First-principles data

SnCu2Au (Ama2) / DFT (PBEsol) / mean density of states in a window of roughly ±0.2 eV centred on EF 0.262 states/eV per atom
CoRh (R-3m), (11-20) slab, 6.5 Å film / DFT (PBEsol) / mean density of states in a window of roughly ±0.2 eV centred on EF 1.511 states/eV per atom / spin polarisation in the vicinity of the Fermi level -19.31 % / largest atomic spin magnetic moment 1.923 μB